Simulation summary

According to r²SCAN, of the electrons alone, at long wavelengths, LiBa₂CuP₂ (lithium barium copper phosphide) (Pnma, #62) has a refraction index of 3.015 and a birefringence of 0.173.
At the a learned potential, quasi-harmonic to first order, on a structure that the potential relaxed and DFT didn't level, the Mo-Ni-Al compound MoNi₃Al₄ (Im3̄m, #229) shows a thermal expansion coefficient along the c axis at 300 K from a machine-learned potential of 10.5 10⁻⁶/K.
At the r²SCAN+rVV10 level, SnAs (tin arsenide) (F4̄3m, #216) shows a crystallographic density Dx of 5.03 g/cc, an atomisation energy per atom of 3.09 eV atom⁻¹ and a DOS at EF of 1.083 per eV per atom.
At the r²SCAN level, RaSrHf₂O₆ (radium strontium hafnium oxide) (Cmmm, #65) shows a crystallographic density Dx of 8.83 g/cc, a formation energy ΔEcp relative to the most competing phases of 16 meV atom⁻¹ and an atomisation energy per atom of 6.90 eV atom⁻¹.